DFT results

TlI-type tin monosulfide was studied in rev-vdW-DF2, where its ρ_calc equals 5.18 g/cm^3 and its energy relative to competing phases equals 11 meV per atom. In experiments on SnS (herzenbergite, Pnma), the density is 5.22 g/cm³.
Within DFT (r2SCAN), hexagonal Co3Ga2La (P6/mmm) is found to have a ρ_calc of 8.11 g/cm^3, an energy relative to competing phases of 158 meV per atom, an energy of cohesion of 4.22 eV/atom and a Fermi-level density of states of 0.71 per eV per atom.
Within DFT (r2SCAN), orthorhombic CuLaZn (Imma) is found to have a ρ_calc of 7.56 g/cm^3, an energy relative to competing phases of 116 meV per atom, an energy of cohesion of 3.28 eV/atom and a Fermi-level density of states of 0.91 per eV per atom.
monoclinic AcAgSe2 (P2_1/c) was studied in DFT (r2SCAN), where its ρ_calc equals 7.52 g/cm^3, its energy relative to competing phases equals -29 meV per atom and its energy of cohesion equals 4.43 eV/atom.